When the etch step (*Ge)(*Si)SiF2 + H(g) → (*Ge)SiHF2 + *Si• (H• breaking the Si-Si back bond; once the site has reacted with 1 F2) on Si$_{0.5}$Ge$_{0.5}$(100)(2×1) with two F per dimer (one on each atom) (at a site with one Si that starts bonded to F at 1.59, F at 1.59, Si at 2.34 and Ge at 2.38 Å, whose 2.34 Å bond breaks, 1.22 nm² cell) is calculated with HSE06-D3(BJ)//r2SCAN+rVV10 (remark: its k-points omit Γ, so the gap may be too wide; one random arrangement of the alloy), the theoretical gap of the thin slab with its surface states (before the step) is 1.90 eV, the highest occupied level of the slab (before the step, relative to vacuum) is -7.38 eV, the lowest unoccupied level of the slab (before the step, relative to vacuum) is -5.48 eV and the theoretical gap of the thin slab with its surface states (with the products adsorbed) is 1.12 eV. When the reaction O-H* + O-Pd(hfac)* → (O)2Pd* + Hhfac (later ligand exchange; following O-H* + Pd(hfac)2 → O-Pd(hfac)* + Hhfac; the grafted Pd is bonded to one O and one OH of the surface) on OH-functionalized amorphous SiO$_{2}$ (4.1 groups/nm²) (1.45 nm² supercell) is calculated with HSE06-D3(BJ)//r2SCAN+rVV10 (remark: one patch of a glass that a learned potential made), the theoretical gap of the thin slab with its surface states (before the step) is 3.99 eV, the highest occupied level of the slab (before the step, relative to vacuum) is -7.55 eV, the lowest unoccupied level of the slab (before the step, relative to vacuum) is -3.56 eV and the theoretical gap of the thin slab with its surface states (at the transition state) is 3.31 eV. When the etch step (*Si)(*SiF)2SiF + H(g) → Si-H-Si, with the radical bridging the two atoms whose bond has parted (H• breaking the Si-Si chain bond) on slab of Si(110) whose top-layer atoms are each capped with one F (1.25 nm² surface cell) is calculated with HSE06-D3(BJ)//r2SCAN+rVV10 (remark: its k-points omit Γ, so the gap may be too wide), the theoretical gap of the thin slab with its surface states (before the step) is 2.43 eV, the highest occupied level of the slab (before the step, relative to vacuum) is -7.40 eV and the lowest unoccupied level of the slab (before the step, relative to vacuum) is -4.97 eV. We ran HSE06-D3(BJ)//r2SCAN+rVV10 on the etch step (*Ge)2Ge(OH)2 + H2O(g) + H2O(g) → (*Ge)Ge(OH)3 + *GeH + H2O(g) (H2O breaking the Ge-Ge back bond, with a second H2O as the proton's relay; once the site has reacted with 1 H2O) on H-terminated Ge(100)-(2×1) (one H per dimer atom) (1.28 nm² surface cell) (remark: its k-points omit Γ, so the gap may be too wide) and found that its theoretical gap of the thin slab with its surface states (before the step) is 1.81 eV, its highest occupied level of the slab (before the step, relative to vacuum) is -5.14 eV, its lowest unoccupied level of the slab (before the step, relative to vacuum) is -3.34 eV, its theoretical gap of the thin slab with its surface states (at the transition state) is 1.69 eV, its theoretical gap of the thin slab with its surface states (after the step, with any gaseous product gone) is 1.86 eV and its highest occupied level of the slab (after the step, with any gaseous product gone, relative to vacuum) is -5.09 eV. We ran HSE06-D3(BJ)//r2SCAN+rVV10 on the reaction Si-N-H* + AlMe3 → Si-N-AlMe2* + CH4 (next cycle's ligand exchange; following N-H* + SiCl4 → N-SiCl3* + HCl and then N-SiCl3* + NH3 → N-SiCl2(NH2)* + HCl and then N-SiCl2(NH2)* + NH3 → N-SiCl(NH2)2* + HCl and then N-SiCl(NH2)2* + NH3 → N-Si(NH2)3* + HCl; the grafted Si is bonded to one NH of the surface) on β-Si3N4(0001) with 6.0 NH2 and 6.0 NH per nm² (1.50 nm² cell) and found that its theoretical gap of the thin slab with its surface states (before the step) is 4.11 eV, its highest occupied level of the slab (before the step, relative to vacuum) is -4.95 eV, its lowest unoccupied level of the slab (before the step, relative to vacuum) is -0.84 eV, its theoretical gap of the thin slab with its surface states (at the transition state) is 4.32 eV, its theoretical gap of the thin slab with its surface states (after the step, with any gaseous product gone) is 4.56 eV and its highest occupied level of the slab (after the step, with any gaseous product gone, relative to vacuum) is -5.55 eV.